Calculated properties

Task: estimate the PBE result for CHg<sub>2</sub>Sr<sub>2</sub>Te (P-6) (external pressure of 1 GPa).
Answer: DOS near E<sub>F</sub> (about ±0.4 eV) 0.290 states/eV per atom

Task: estimate the PBE result for Ag<sub>2</sub>F<sub>5</sub>LiNa<sub>2</sub> (Imm2) (external pressure of 3 GPa).
Answer: calculated E<sub>g</sub> 0.82 eV

Task: estimate the PBE result for Er<sub>4</sub>FeGa<sub>6</sub>Ni<sub>6</sub> (Im-3m).
Answer: unit-cell parameter a 8.258 Å

Task: estimate the GFN1-xTB (tight binding) result for C<sub>4</sub>HfSi<sub>3</sub> (R3m) (remark: doubtful).
Answer: m<sub>h</sub>* (harmonic average over directions) 2.414 m₀

Q: What does RPBE give for elpasolite Cl<sub>6</sub>Cs<sub>2</sub>LaLi (Fm-3m)?
A: The formation energy is -2.39 eV/atom.

Task: estimate the PBE+U result for ordered Ba<sub>0.5</sub>Sr<sub>0.5</sub>Zr<sub>0.5</sub>Ti<sub>0.5</sub>O<sub>3</sub> (Pmm2) (+4.5% equibiaxial strain in (001)) (remark: doubtful: the result may have an error that comes from the set-up or the analysis).
Answer: effective mass of electrons 1.17 m₀

Q: What does PBE give for K6Na3MnSb4 (P63/mmc)?
A: The unit-cell parameter a is 10.25 Å and the cell parameter along the c axis is 10.65 Å.

Task: estimate the PBE result for Br<sub>2</sub>ClTl<sub>3</sub> (P-6m2).
Answer: formation energy -0.96 eV/atom

Q: What does HSE06@PBE give for 3R-InSe?
A: The calculated minimum direct energy gap is 0.847 eV.
Experimentally, it has a smallest direct gap of 1.35 eV (rhombohedral).

Task: estimate the HSE06 result for BaSr2Hf3O9 (P-3m1).
Answer: calculated E<sub>g</sub> 5.24 eV

Task: estimate the PET-MAD-S 1.6+D3(BJ) (machine-learned potential) result for Y2Ga2AlInN6 (P1) (-0.8% biaxial strain in the (001) plane).
Answer: strain energy E<sub>s</sub> 1.441 meV per atom and half-trace of the in-plane stress tensor (compression negative) -2.177 GPa

Task: estimate the PBE result for B<sub>5</sub>Ni<sub>3</sub>W<sub>2</sub> (Imm2).
Answer: formation energy -0.19 eV/atom